* orthorhombic Cu$_7$Ag$_3$(110) slab (Pmmm), film thickness 8.1 Å: HSE12s (remark: doubtful: it includes the strain energy of another functional's geometry) surface energy 1.05 J/m²
* monoclinic Tl$_2$Co$_3$O$_8$ (C2/m): r²SCAN density 8.299 g/cm³, mean distance to the nearest neighbour 1.918 Å, lattice constant a 10.69 Å, lattice constant b 5.775 Å, lattice constant c 4.891 Å, β of the conventional cell 108.9 °
* orthorhombic Cu$_4$Ag$_5$(010) slab (Fmm2), film thickness 11.8 Å: r²SCAN work function 4.27 eV
* rhombohedral Co$_{12}$CeB$_6$ (R-3m), neutral boron-on-cobalt antisite defect (3-fold site), supercell size: 38 atoms, reference: pure elements: PET-OMat-S (machine-learned potential) formation energy 1.10 eV
* NbPd7 (I4/mmm), (100) surface, 9.8 Å film: r2SCAN+SOC density of states within about 0.2 eV of the Fermi level 0.641 states/eV per atom
* trigonal ordered In$_{0.25}$Al$_{0.75}$P$_{0.25}$As$_{0.75}$ (P3m1), sulfur on the phosphorus site (next to 3 Al and 1 In), site fraction 1/6: r2SCAN+rVV10 substitution energy 0.55 eV
* orthorhombic BiSc$_3$Te$_2$(001) slab (Immm), film thickness 6.2 Å: r2SCAN+SOC work function 3.09 eV
* tetragonal Zn$_3$Cu$_2$Nb(110) slab (P4/mmm), film thickness 4.0 Å: LDA (remark: doubtful: it includes the strain energy of another functional's geometry) surface energy 2.15 J/m²
* BiCu, indium on the bismuth site (11-fold site) in a sheet, site fraction 1/16: r²SCAN density of states within about 0.4 eV of the Fermi level 0.315 states/eV per atom
* tetragonal Sc$_5$SiSe$_4$(100) slab (I4/m), film thickness 17.1 Å: HSE06 (remark: doubtful: it includes the strain energy of another functional's geometry) surface energy 0.89 J/m²
* orthorhombic Rh$_3$V$_2$(001) slab (Immm), film thickness 6.9 Å: HSEsol (remark: doubtful) work function 3.90 eV
* monoclinic Ta$_6$SbAs$_8$P$_3$ (Cm), pair in the far arrangement: r²SCAN (remark: doubtful: the reference from which the result counts may be unsound) interaction energy of the pair (negative for attraction) -0.045 eV
* orthorhombic Y$_4$BSeS$_2$ (Cmmm): r²SCAN transverse speed of sound in a polycrystal 3.554 km/s, elastic Debye temperature 420.1 K
* orthorhombic TaYN$_2$O(010) slab (Pmc2$_1$), film thickness 10.9 Å: r²SCAN surface energy 1.19 J/m²
* monoclinic PdTi (P2$_1$/m): HSE06 theoretical band gap 0.00 eV
* tetragonal Al$_2$ZnTa (P4/mmm), neutral tantalum vacancy, 32-atom simulation cell: r²SCAN mean outward shift of the defect site's first shell of neighbours -0.057 Å, largest shift of a host atom 0.059 Å
* Na2MgAlF7 (Imma): r2SCAN+rVV10 theoretical widest gap near the Fermi level 7.803 eV, theoretical gap between filled and empty levels 7.803 eV
* rhombohedral AgIr$_3$Sc$_4$(11-20) slab (R-3m), film thickness 9.1 Å: HSE06 (remark: doubtful: it includes the strain energy of another functional's geometry) surface energy 1.62 J/m²
* orthorhombic IrY$_3$(100) slab (Pnma), film thickness 7.2 Å: r2SCAN+SOC work function 3.01 eV
* monoclinic tungsten diphosphide, neutral carbon at an interstitial site, 36-atom simulation cell: r²SCAN largest shift of a host atom 0.689 Å
* cubic BiSnAg$_4$ (F-43m): r²SCAN lattice constant a 7.982 Å
* monoclinic Sn$_3$VS$_6$Se$_2$ (Cm): CAM-B3LYP largest spin moment on one atom 1.145 μB
* tetragonal MoTa$_7$(100) slab (I4/mmm), film thickness 6.9 Å: PBEsol work function 4.87 eV
* tetragonal Ag$_6$BaP$_2$ (P4/mmm), neutral silver vacancy (14-fold site), 36-atom simulation cell: r²SCAN (remark: doubtful) density of states within about 0.4 eV of the Fermi level 0.254 states/eV per atom
* tetragonal NbBiBa$_2$O$_6$ (I4/m), zirconium on the niobium site, site fraction 1/4: r²SCAN substitution energy -0.20 eV
* trigonal CV$_2$ (P-3m1), iridium on the vanadium site, site fraction 1/18: r²SCAN density of states within about 0.4 eV of the Fermi level 0.527 states/eV per atom
* orthorhombic Ti$_2$B$_3$ (Cmcm), neutral boron vacancy (site 1 of 3), supercell size: 50 atoms, chemical potential limit: B-rich: PBEsol formation energy 3.71 eV
* orthorhombic Zn$_2$BaSb$_2$ (Pnma), potassium on the barium site, doped with 25% potassium: r²SCAN lattice constant a 10.69 Å, lattice constant b 4.481 Å, lattice constant c 11.61 Å, mean distance from the doped site to its 16 nearest neighbours 3.776 Å, change in volume per atom -0.479 %
* RhCo3Sb12 (R-3), neutral Co-on-Sb antisite (next to 2 Co), 32-atom cell: HLE16 (remark: doubtful: the moment doesn't fit the electron count, so bands are partly filled on this k-mesh) net spin moment of the cell 2.27 μB, largest spin moment on one atom 1.919 μB
* Cs2SeTeS (Cc): PBEsol volume 38.2 Å³ per atom
* CdI2-type hafnium ditelluride, iridium on the hafnium site, site fraction 1/9: LDA density of states within about 0.4 eV of the Fermi level 0.284 states/eV per atom
* tetragonal CuCaBN (P4/nmm), cadmium on the calcium site, site fraction 1/8: PBEsol substitution energy 3.89 eV